Simulation summary

Mo$_2$Ti$_2$S$_5$Se$_3$ in P3m1, trigonal, neutral S vacancy (site 4 of 5), simulation box of 36 atoms | rev-vdW-DF2 | D(E) averaged from about 0.4 eV below to about 0.4 eV above E$_F$: 0.398 states/eV per atom
Ag6InGa8 in R-3, neutral In-on-Ga antisite (10-fold site), 30-atom cell | r²SCAN+rVV10 (remark: doubtful) | D(E) averaged from about 0.4 eV below to about 0.4 eV above E$_F$: 0.263 states/eV per atom
Mg$_9$Ca$_2$Sr in R-3m, rhombohedral | DFT-HSE06 | D(E) averaged from about 0.4 eV below to about 0.4 eV above E$_F$: 0.507 states/eV per atom
Zr6FeGa2 in P-62m, Ge substituting for Ga, 1 in 6 | OFR2 | D(E) averaged from about 0.4 eV below to about 0.4 eV above E$_F$: 1.054 states/eV per atom